GaAg₂BS₄ (I4̄); PBEsol; static dielectric constant 10
monoclinic Cu₂SiS₃ (Cc), under uniaxial strain of +3.6% in the [001] direction; PBEsol (remark: doubtful); static dielectric constant 12
ordered AlP₀.₂As₀.₆Sb₀.₂ (Imm2); PBEsol (remark: doubtful); static dielectric constant 12
MgBaPH (P6₃mc), under biaxial strain of -1% in the (0001) plane; r2SCAN; static dielectric constant 12
ferroelectric LiNbO3 (R3c), -1% biaxial strain in the (0001) plane; r2SCAN; static dielectric constant 33; vs expt.: unstrained LiNbO3 (R3c): static permittivity 28 (single crystal, 298 K, component along modulating field)
ZnAlBO4 (I-4), at 8 GPa; r2SCAN; static dielectric constant 6
SnCa₂Te₃ (Immm); PBEsol (remark: doubtful); static dielectric constant 39
BaCaOS (P63mc); r2SCAN; static dielectric constant 10
LuFCl₂ (C2/c); r2SCAN; static dielectric constant 11
Cs₂CN₂ (C2/m); PBEsol; static dielectric constant 10
Mg₃GeC₂N₆ (C2/m); PBEsol; static dielectric constant 13
Pd₂TlRbCs₂S₄ (Cm), +3.38% [001]/[010] shear strain; PBEsol (remark: doubtful); static dielectric constant 15
Pb₂ZrSrO₇ (C2); r2SCAN (remark: doubtful); static dielectric constant 24
Rb2GeF4Br2 (I4/mmm), +0.75% biaxial strain in the (100) plane; r2SCAN; static dielectric constant 5
Si₂N₂O (Cc); r2SCAN+D3(BJ)-ATM; static dielectric constant 6; vs expt.: Si2N2O (orthorhombic, Cmc21): static permittivity 6.1 (ceramic, sintered with Li2O additive)
BeZn3Te4 (P-43m), +1.5% biaxial strain in the (111) plane; PBEsol+D3(BJ); static dielectric constant 11